Simulation summary

Ti substituting for Al at the Σ9 (221)[1-10] symmetric tilt grain boundary in CsCl-type RuAl, most stable site, one solute atom per 0.80 nm² / r²SCAN / shortest Ti-Ru distance from the solute: 2.51 Å / shortest Ti-Al distance from the solute: 2.93 Å / Bader charge of the Ti solute: 1.49 e / Hirshfeld magnetic moment of the Ti solute: 0.00 μB / Voronoi volume of the Ti solute: 16.3 Å³